Hf$_6$IrPbBi (#174) was studied in r2SCAN, where its formation energy from the elements equals -0.40 eV per atom.
Within r2SCAN, AcYO2Cl2 (No. 26) is found to have an energy relative to the most stable decomposition products of 24 meV atom⁻¹.
ordered CdTe$_{0.6}$Se$_{0.4}$ (#160) was studied in HSE06, where its calculated minimum direct band gap equals 1.07 eV.
Within r²SCAN+U, CrSO4 (C2/c) is found to have a magnetization M of 0.00 μ_B/atom.
Within an optimally tuned hybrid (PBE-based, with a spin-orbit correction), Sr2InTaO6 (I4/m) is found to have a calculated difference between the minimum direct gap and the fundamental gap with the optimally tuned hybrid functional of 0.02 eV.
BaAuF (#129) was studied in PBE, where its formation energy from the elements equals -2.21 eV per atom.
Within PET-MAD corrected by r²SCAN, by heating in classical dynamics, Pb$_4$MgTi$_2$WO$_{12}$ (#139) is found to have a first structural phase transition temperature (change in average-structure symmetry, MD with a DFT-corrected MLIP) of 188 K.
CaRh$_6$As$_4$ (#187) was studied in isotropic Eliashberg theory in PBEsol, where its superconducting T$_c$ within the isotropic approximation to Eliashberg theory equals 0.6 K.